Task: estimate the r²SCAN result for zirconium titanate (ZrTiO4) [Pca2_1, no. 29].
Answer: hydrostatic piezoelectric coefficient dh 0.2 pC/N, minimum principal piezoelectric strain coefficient for a field along the polar axis -0.9 pC/N, largest shear component of the piezoelectric tensor dij 17.7 pC/N and maximum thickness-shear mode (TSM) coupling k² 5.7 %

Q: What does r²SCAN give for lithium metaantimonate (LiSbO3) [R3c, no. 161]?
A: The hydrostatic piezoelectric coefficient dh is 4.0 pC/N, the minimum principal piezoelectric strain coefficient for a field along the polar axis is -0.5 pC/N, the largest shear component of the piezoelectric tensor dij is 2.5 pC/N and the maximum thickness-shear mode (TSM) coupling k² is 0.4 %.

Task: estimate the r²SCAN result for Cs3 F8 Nb1 [I-42m, no. 121].
Answer: hydrostatic piezoelectric coefficient dh 0.0 pC/N and largest shear component of the piezoelectric tensor dij 21.3 pC/N

Task: estimate the r²SCAN result for β-boric oxide [Cmc2_1, no. 36].
Answer: hydrostatic piezoelectric coefficient dh 0.4 pC/N, minimum principal piezoelectric strain coefficient for a field along the polar axis -1.6 pC/N, largest shear component of the piezoelectric tensor dij 4.3 pC/N and maximum thickness-shear mode (TSM) coupling k² 5.8 %

Q: What does r²SCAN give for H3 Na3 O2 [Cm, no. 8]?
A: The hydrostatic piezoelectric coefficient dh is 9.4 pC/N, the largest shear component of the piezoelectric tensor dij is 26.8 pC/N and the maximum thickness-shear mode (TSM) coupling k² is 6.7 %.

Q: What does r²SCAN give for As1 Cd1 H1 Sr1 [P3m1, no. 156]?
A: The hydrostatic piezoelectric coefficient dh is 24.5 pC/N, the minimum principal piezoelectric strain coefficient for a field along the polar axis is -5.2 pC/N, the max. piezoelectric d_shear over all cuts is 34.4 pC/N and the maximum thickness-shear mode (TSM) coupling k² is 15.8 %.

Task: estimate the r2SCAN+rVV10 result for Cd1 Na6 Te4 [P6_3mc, no. 186].
Answer: hydrostatic piezoelectric coefficient dh 6.6 pC/N, minimum principal piezoelectric strain coefficient for a field along the polar axis -7.7 pC/N, largest shear component of the piezoelectric tensor dij 25.4 pC/N and maximum thickness-shear mode (TSM) coupling k² 6.4 %

Task: estimate the r²SCAN result for huntite-type HoGa3(BO3)4.
Answer: hydrostatic piezoelectric coefficient dh 0.0 pC/N, largest shear component of the piezoelectric tensor dij 15.8 pC/N and maximum thickness-shear mode (TSM) coupling k² 10.7 %

Task: estimate the r²SCAN result for B3 Dy2 Na3 O9 [C2, no. 5].
Answer: hydrostatic piezoelectric coefficient dh 1.2 pC/N, minimum principal piezoelectric strain coefficient for a field along the polar axis -0.5 pC/N, largest shear component of the piezoelectric tensor dij 10.9 pC/N and maximum thickness-shear mode (TSM) coupling k² 4.5 %

Task: estimate the r²SCAN result for tantalum oxide phosphate (TaO(PO4)) [Imm2, no. 44].
Answer: hydrostatic piezoelectric coefficient dh 18.4 pC/N, minimum principal piezoelectric strain coefficient for a field along the polar axis -14.6 pC/N, largest shear component of the piezoelectric tensor dij 35.7 pC/N and maximum thickness-shear mode (TSM) coupling k² 33.4 %

Task: estimate the r²SCAN result for Dy3 Ga1 O6 [Cmc2_1, no. 36].
Answer: hydrostatic piezoelectric coefficient dh 0.1 pC/N, minimum principal piezoelectric strain coefficient for a field along the polar axis -1.0 pC/N, largest shear component of the piezoelectric tensor dij 6.2 pC/N and maximum thickness-shear mode (TSM) coupling k² 1.7 %

Task: estimate the r²SCAN result for O12 Rb4 Sb1 Ta3 [Pm, no. 6].
Answer: hydrostatic piezoelectric coefficient dh 23.0 pC/N, largest shear component of the piezoelectric tensor dij 88.2 pC/N and maximum thickness-shear mode (TSM) coupling k² 49.0 %

Q: What does r²SCAN give for langasite-type barium tantalum gallium silicate?
A: The hydrostatic piezoelectric coefficient dh is 0.0 pC/N, the largest shear component of the piezoelectric tensor dij is 10.9 pC/N and the maximum thickness-shear mode (TSM) coupling k² is 4.8 %.

Q: What does r²SCAN give for CaTiO3 [R3c]?
A: The hydrostatic piezoelectric coefficient dh is 28.0 pC/N, the minimum principal piezoelectric strain coefficient for a field along the polar axis is -1.3 pC/N, the largest shear component of the piezoelectric tensor dij is 75.0 pC/N and the maximum thickness-shear mode (TSM) coupling k² is 36.3 %.

Task: estimate the r²SCAN result for Cr2 Li1 O8 Tb1 [P-4n2, no. 118].
Answer: hydrostatic piezoelectric coefficient dh 0.0 pC/N, largest shear component of the piezoelectric tensor dij 3.4 pC/N and maximum thickness-shear mode (TSM) coupling k² 0.1 %

Task: estimate the r²SCAN result for hafnium zirconate (HfZrO4) [P2_12_12, no. 18].
Answer: hydrostatic piezoelectric coefficient dh 0.0 pC/N, largest shear component of the piezoelectric tensor dij 4.5 pC/N and maximum thickness-shear mode (TSM) coupling k² 0.3 %

Task: estimate the r²SCAN result for I5 K1 O12 [C2, no. 5].
Answer: hydrostatic piezoelectric coefficient dh 16.7 pC/N, minimum principal piezoelectric strain coefficient for a field along the polar axis 3.4 pC/N, largest shear component of the piezoelectric tensor dij 83.9 pC/N and maximum thickness-shear mode (TSM) coupling k² 29.9 %

Q: What does r²SCAN give for Bi1 Ga1 O3 [Pc, no. 7]?
A: The hydrostatic piezoelectric coefficient dh is 25.0 pC/N, the largest shear component of the piezoelectric tensor dij is 107.9 pC/N and the maximum thickness-shear mode (TSM) coupling k² is 33.9 %.

Q: What does r²SCAN give for Ba1 F6 Li1 Rh1 [P312, no. 149]?
A: The hydrostatic piezoelectric coefficient dh is 0.0 pC/N, the largest shear component of the piezoelectric tensor dij is 7.2 pC/N and the maximum thickness-shear mode (TSM) coupling k² is 0.7 %.

Task: estimate the r²SCAN result for HoGaO3 [P63cm].
Answer: hydrostatic piezoelectric coefficient dh 0.0 pC/N, minimum principal piezoelectric strain coefficient for a field along the polar axis -0.2 pC/N, largest shear component of the piezoelectric tensor dij 0.7 pC/N and maximum thickness-shear mode (TSM) coupling k² 0.1 %

Q: What does r2SCAN+rVV10 give for Br2 Hg1 Li2 O1 [Cmc2_1, no. 36]?
A: The hydrostatic piezoelectric coefficient dh is 5.8 pC/N, the minimum principal piezoelectric strain coefficient for a field along the polar axis is -11.5 pC/N, the largest shear component of the piezoelectric tensor dij is 20.7 pC/N and the maximum thickness-shear mode (TSM) coupling k² is 6.2 %.

Task: estimate the r²SCAN result for B3 Dy3 Li2 O10 [P1, no. 1].
Answer: hydrostatic piezoelectric coefficient dh 5.2 pC/N, largest shear component of the piezoelectric tensor dij 19.4 pC/N and maximum thickness-shear mode (TSM) coupling k² 7.8 %

Task: estimate the r²SCAN result for lithium niobate-type magnesium titanium trioxide.
Answer: hydrostatic piezoelectric coefficient dh 6.7 pC/N, minimum principal piezoelectric strain coefficient for a field along the polar axis -0.4 pC/N, largest shear component of the piezoelectric tensor dij 37.4 pC/N and maximum thickness-shear mode (TSM) coupling k² 27.2 %

Task: estimate the r²SCAN result for Al5 Mg3 N12 Si3 Y1 [P1, no. 1].
Answer: hydrostatic piezoelectric coefficient dh 1.3 pC/N, largest shear component of the piezoelectric tensor dij 9.3 pC/N and maximum thickness-shear mode (TSM) coupling k² 9.6 %